Simulation summary

With DFT-r2SCAN, we obtain for Ca3Pt2Ga2 [Pbcm] a density ρ of 6.91 g/cm³, an energy relative to competing phases of -32 meV per atom, an E_coh per atom of 4.26 eV per atom and a density of states at the Fermi energy of 0.37 per eV per atom.
With r2SCAN+rVV10, we obtain for titanium(IV) nitrate (Ti(NO3)4) [P2_1/c] a density ρ of 2.37 g/cm³, an energy relative to competing phases of -38 meV per atom and an E_coh per atom of 4.24 eV per atom. As measured, it has a density of 2.16 g/cm³.